DFT results

rhombohedral AgScSe₂ (space group R3̄m, rhombohedral), temperature: 600, bands: hse06, carriers: electrons, doping: 19; derived from strained cells' stresses (r2SCAN+rVV10); longitudinal elastic wave velocity vl 4.1 km s⁻¹
orthorhombic calcium bromide chloride (CaBrCl) (space group Pnma, orthorhombic); r2SCAN+rVV10; net spin moment 0.0 μB per atom
LiCa3NbN4 (space group Pnna); r2SCANh; net spin moment 0.0 μB per atom
tetragonal Na₅CuOTe₂ (space group P4mm, tetragonal); r2SCAN; formation energy -1.0 eV per atom
In2HSe3Cl (space group Cm); r2SCAN+rVV10; density 4.38 g/cm³; energy above the convex hull of competing phases 83 meV per atom; cohesive energy (E_coh) 3.03 eV per atom
tetragonal SrZn₃O₄ (space group I4̄2m, tetragonal); a calculation of effective masses (r2SCAN on HSE06's structure, without spin-orbit coupling); effective hole mass mh* along the direction of smallest mass 2.24 m_e; mh* along the heaviest direction 5.75 m_e; energy separation to the next band at the valence band maximum 0.10 eV; minimum energy separation to the next conduction band for states near the CBM 3.86 eV; minimum splitting between the top two valence bands near the VBM 0.01 eV
orthorhombic Th₂OsSi₃ (space group Imm2, orthorhombic); r2SCAN+rVV10; formation energy -0.7 eV per atom
rhombohedral gallium oxyhydroxide (GaO(OH)) (space group R3m, rhombohedral), substrate: TiN(111); r2SCAN+rVV10; misfit strain for the best simple lattice match to TiN(111) 0.3 %; misfit strain for the best symmetry-preserving match to TiN(111) 0.3 %; misfit strain for the best simple symmetry-preserving match to TiN(111) 0.3 %; area of the smallest interface cell matching the TiN(111) substrate to within 2% 8.00 Å²
Ba2Ca2As (space group C2/m); r2SCAN; density 3.07 g/cm³; cohesive energy (E_coh) 2.88 eV per atom; density of states at the Fermi level 0.25 per eV per atom
triclinic Sr₄Re₇O₂₈Cl (space group P1, triclinic); r2SCAN; density 4.53 g/cm³; energy above the convex hull of competing phases 24 meV per atom; cohesive energy (E_coh) 5.71 eV per atom
rhombohedral TaHSe₂ (space group R3m, rhombohedral); optB86b-vdW; formation energy -0.8 eV per atom
trigonal K₂PtC₂ (space group P3̄m1, trigonal); r2SCAN; Fröhlich αe 1.35; Fröhlich polaron binding energy for electrons 24.2 meV; hole Fröhlich coupling constant α 2.95; Eb of the large hole polaron 58.1 meV; ⟨ħω_LO⟩ 17 meV; electronic dielectric constant used for the polaron calculation 6.89
cubic Na₂PtH₆ (space group Fm3̄m, cubic), temperature: 300, doping: 20; a constant relaxation time in r2SCAN with spin-orbit coupling; CRTA Seebeck coefficient α at an n-type carrier density of 10²⁰ cm⁻³ and 300 K -113 μV K⁻¹; S (p-type, 10²⁰ cm⁻³, 300 K, constant τ) 290 μV K⁻¹
HfZrS2 (space group P63/mmc); r2SCAN; formation energy -1.4 eV per atom
rhombohedral Ag₄AlO₂ (space group R3̄m, rhombohedral); r2SCAN; formation energy -1.2 eV per atom
orthorhombic LiMoSbO₆ (space group Pbcn, orthorhombic); an independent-particle absorption spectrum (r2SCAN, shifted to HSE06's gap); 589 nm birefringence 0.241; real refractive index (589 nm) 2.41; theoretical absorption onset relative to the band gap 0.23 eV